DFT results

formula, symmetry, system, method, IP [eV], experimental value
Al2PAs(010) surface, Cm, 6.0 Å film, DFT-PBE, 5.44, -
beta-gallium selenide, -, "2D sheet, 2 layers", HSE06@PBE, 5.90, GaSe (phase not stated): ionisation energy = 5.4 eV
CsTlClI(110) surface, P4mm, 10.3 Å film, r²SCAN+D3(BJ), 5.18, -
zinc-blende gallium phosphide(110) surface, -, 7.8 Å film, PBE+D3(BJ), 5.37, "ionisation energy = 5.98 eV (single crystal, (110) face, 1x1 surface)"